Computed values

Formula	Case	Theory	Remark	Thermodynamic energy threshold E_thr at 0 K [eV]
gas-phase dissociative electron attachment e⁻ + InMe(OEt) → InMe + OEt⁻	-	PBE0-D3(BJ)//ωB97X-D3(BJ)	not checked against measurements	0.28
gas-phase dissociative ionization e⁻ + NiCl2(py) → NiCl2⁺ + pyridine + 2 e⁻	py: pyridine	B2GP-PLYP-D3(BJ)//ωB97X-D3(BJ)	not checked against measurements; a ground state's spin is unsure	12.93